Calculated properties

r2SCAN+rVV10 with HSE06 band edges predicts that I-42m Cu2CdSnS4(001) on Fm-3m CdF2(110) has a ΔE$_v$ (Cu$_2$CdSnS$_4$ relative to CdF$_2$) of 3.54 eV and a ΔE$_c$ (Cu$_2$CdSnS$_4$ relative to CdF$_2$) of -0.610 eV.
r2SCAN+rVV10 with HSE06 band edges gives Pnma GeS(001) on Cmc21 BaMgF4(010) a ΔE$_v$ (GeS relative to BaMgF$_4$) of 5.05 eV and a ΔE$_c$ (GeS relative to BaMgF$_4$) of -2.72 eV.
r2SCAN+rVV10 with HSE06 band edges predicts that the antimony trisulfide (100)/potassium hexachloroplatinate (110) heterojunction has a ΔE$_v$ (Sb$_2$S$_3$ relative to K$_2$PtCl$_6$) of 2.20 eV and a ΔE$_c$ (Sb$_2$S$_3$ relative to K$_2$PtCl$_6$) of 1.06 eV.
r2SCAN+rVV10 with HSE06 band edges gives P42/nmc HfO2(100) on Pna21 BeSiN2(010) a ΔE$_v$ (HfO$_2$ relative to BeSiN$_2$) of -1.35 eV and a ΔE$_c$ (HfO$_2$ relative to BeSiN$_2$) of -1.54 eV.